Computed values

compound	space group	case	method	remark	Bader charge on C for defect charge state q = +4 [e]
hafnium zirconate (HfZrO$_4$)	P2$_1$	C$_{\mathrm{Hf}}$, alloy with ordered site occupancies	r2SCAN	this charge state isn't settled	2.32